FeIr4 in I4/m by r2SCAN => total magnetic moment per atom 0.00 μB/atom
Li4Pu3ZrS8 in R-3m by r2SCAN => total magnetic moment per atom 1.00 μB/atom
Y5ZrAg4 in No. 123 by r2SCAN => total magnetic moment per atom 0.00 μB/atom
Gd2CoPo2O6(SO4)2 in No. 2 by r2SCAN+U => total magnetic moment per atom 0.14 μB/atom
Cs4Pa3Ge4O17 in No. 12 by r2SCAN => total magnetic moment per atom 0.04 μB/atom
CrAsS4 in C2/m by r2SCAN+rVV10 => total magnetic moment per atom 0.00 μB/atom
Ag3Fe(CN)6 in No. 162 by r2SCAN => total magnetic moment per atom 0.06 μB/atom
BiPaV2O8 in No. 119 by r2SCAN => total magnetic moment per atom 0.17 μB/atom
Rb4Zr6BCl18 in C2/m by r2SCAN+rVV10 => total magnetic moment per atom 0.03 μB/atom
NaNiPuSe3 in Cmcm by r2SCAN => total magnetic moment per atom 0.00 μB/atom
V2Ni12P7 in No. 174 by r2SCAN => total magnetic moment per atom 0.00 μB/atom
LaCr3(BO3)4 in R32 by r2SCAN+U => total magnetic moment per atom 0.45 μB/atom
NaSeBr4 in No. 2 by r2SCAN+rVV10 => total magnetic moment per atom 0.00 μB/atom
HfMnGe in P4/nmm by r2SCAN => total magnetic moment per atom 1.07 μB/atom
TlAg2SrF8 in No. 10 by r2SCAN => total magnetic moment per atom 0.08 μB/atom
CaCoIn6 in P4/mmm by r2SCAN => total magnetic moment per atom 0.00 μB/atom
CsFe2AuBr8 in C2/m by r2SCAN+U+rVV10 => total magnetic moment per atom 0.00 μB/atom
(O2)PbF5 in No. 2 by r2SCAN+rVV10 => total magnetic moment per atom 0.12 μB/atom
D03 Fe3Ga in Fm-3m by r2SCAN => total magnetic moment per atom 1.92 μB/atom
TlCuMnSe2 in I-4m2 by r2SCAN => total magnetic moment per atom 0.00 μB/atom
CuPt2F12 in No. 2 by r2SCAN+U+rVV10 => total magnetic moment per atom 0.20 μB/atom
La4MnCl5 in No. 12 by r2SCAN+rVV10 => total magnetic moment per atom 0.18 μB/atom
Cd2UTcO8 in No. 65 by r2SCAN => total magnetic moment per atom 0.00 μB/atom
Zr2FeIr in P4/mmm by r2SCAN => total magnetic moment per atom 0.24 μB/atom